Formula & Symmetry & Case & Functional & Remark & net spin moment [μB per atom] & experiment \\
\hline
VSnSe4 & C2/m & 2D sheet, 1-layer-thick film & LDA & - & 0.01 & - \\
EuMnO2 & R-3m & - & GGA-PBE & not the ground state & 2.87 & - \\
NiFe (10-10) & R-3m & film thickness 5.7 Å & GGA-PBEsol & - & 1.72 & - \\
RuCoSi2 (100) & P2_1 & film thickness 4.6 Å & GGA-PBE & - & 0.08 & - \\
Mn2SiGe (100) & P2_1 & film thickness 9.2 Å & r²SCAN & - & 1.24 & - \\
TiGaCl6 & R3 & 2D sheet, 1-layer-thick film & HSE & - & 0.12 & - \\
B2 CoFe (110) & - & film thickness 7.9 Å & GGA-PBEsol & - & 2.23 & - \\
Ni2AuAg & C2/m & - & LDA & - & 0.19 & - \\
CuAl2-type CrSb2 & I4/mcm & (101) surface, 4.3 Å film & LDA & - & 1.24 & - \\
CoMnCTe (100) & Pmn2_1 & film thickness 8.8 Å & GGA-PBEsol & - & 0.26 & - \\
corundum V2O3 & - & - & RPBE & - & 0.45 & - \\
Mn4Pt5Ni7 & Cmm2 & - & r²SCAN & doubtful & 1.36 & - \\
WFe2Al (110) & Fm-3m & film thickness 6.2 Å & GGA-PBE & not the ground state & 0.01 & - \\
CrS2 & I-42d & (110) surface, 7.2 Å film & GGA-PBE & doubtful: the cells may differ in a second way, such as a distortion that only some of them made, so their differences needn't come from the stated change & 0.57 & - \\
Co3Cu & Pm-3m & - & PW91 & - & 1.29 & - \\
Ti2ZrNbO8 & C222 & - & GGA-PBE & - & 0.05 & - \\
LiCo3Fe3Si4 & R3m & - & WC & - & 0.52 & - \\
TiClF (11-20) & P6_3/mmc & film thickness 6.1 Å & r²SCAN & - & 0.22 & - \\
TiCrN2 (110) & P4/mmm & film thickness 8.4 Å & r²SCAN & - & 0.73 & - \\
bcc Fe & Im-3m & - & LDA & - & 2.02 & saturation moment per atom = 2.2 μB (bcc, 0 K) \\
CoAgIr (100) & Imm2 & film thickness 6.7 Å & GGA-PBEsol & - & 0.88 & - \\
MnNi2 & I4/mmm & - & GGA-PBE & - & 1.53 & - \\
RuCo2 & P-3m1 & (0001) surface, 6.2 Å film & GGA-PBE & doubtful & 0.97 & - \\
Au2Ag & - & film, in (0001) orientation,, ≈14-Å-thick layer, film plane {111} in the underlying cubic frame, outermost Au exchanged for Ni & GGA-PBEsol & - & 0.17 & - \\
CrCdSTe (11-20) & P3m1 & film thickness 7.6 Å & GGA-PBEsol & - & 0.75 & - \\
NbFeCoSi & F-43m & (110) surface, 6.2 Å film & GGA-PBE & - & 0.02 & - \\
rutile CrO2 & P4_2/mnm & - & GGA-PBE & - & 0.67 & saturation moment per atom = 0.667 μB (rutile) \\
PtFeCo3Ni3 & C2/m & - & GGA-PBEsol & - & 1.24 & - \\
Co & - & film, in (110) orientation,, ≈8 Å thick, Co → Cu substitution at the outermost Co sites & r²SCAN & - & 1.19 & - \\
Fe3Cu & Pm-3m & - & GGA-PBEsol & - & 1.51 & - \\
MnFe2Co (110) & P4mm & film thickness 4.0 Å & GGA-PBEsol & - & 2.76 & - \\
L10 NiCu (110) & P4/mmm & film thickness 3.5 Å & LDA & - & 0.24 & - \\